DFT results

formula & symmetry & theory & r2SCAN gap without the coupling [eV] & measured \\
\hline
K2Ga2O(BO3)2 & P321, no. 150 & r2SCAN meta-GGA & 4.52 & - \\
GaF3 & Cmcm, no. 63 & r2SCAN meta-GGA & 6.21 & GaF3 (R-3c): band gap = 9.8 eV \\